Computed values

- conversion of adsorbed Ru(acac)3 into adsorbed Ru(CH₃C(O)CHC(CH₂)O)(acac)2 plus adsorbed H on Ru(10-15) covered beforehand with 4.1 CH₃ per nm², 1.69 nm² cell, acac: acetylacetonate: harmonic transition-state theory on RPBE//rev-vdW-DF2 (remark: any barrier to entering the layer is left out; may be too fast, as any rise to the separated fragments isn't counted) log10 of the reactive sticking coefficient at 300 °C, neglecting site blocking by the layer -36.9
- surface reaction HCHO_ads → CH₂_ads + O_ads on Mo(110) with 12.5 × 10¹⁴ cm⁻² of preadsorbed CO, surface cell area 1.12 nm²: harmonic transition-state theory on rev-vdW-DF2 (remark: this method missed its lab check on clean surfaces' barriers; any barrier to entering the layer is left out) log10 of the reactive sticking coefficient at 300 °C, neglecting site blocking by the layer -3.9
- H₂O₂(ads) → OOH(ads) + H(ads) on MeCp-covered Ir(111) (1.9 MeCp/nm²), surface cell area 1.61 nm²: harmonic transition-state theory on optB88-vdW//rev-vdW-DF2 (remark: the same calculation in rev-vdW-DF2 missed its lab check on clean surfaces' barriers; any barrier to entering the layer is left out) log10 of the reactive sticking coefficient at 300 °C, neglecting site blocking by the layer -0.1